With HSE12, we obtain for In4GeS3 (I4/mmm, no. 139) a K_0 of 69 GPa.
With PET-OMAD-S (machine-learned potential), we obtain for BaMgPd2Cd2 (P-3m1, no. 164) a Voigt–Reuss–Hill shear modulus of 8.01 GPa, a polycrystalline Young's modulus (Hill) of 22.90 GPa, a C11 of 86.17 GPa, a C12 of 80.44 GPa, a C13 of 33.09 GPa and a C33 of 60.14 GPa.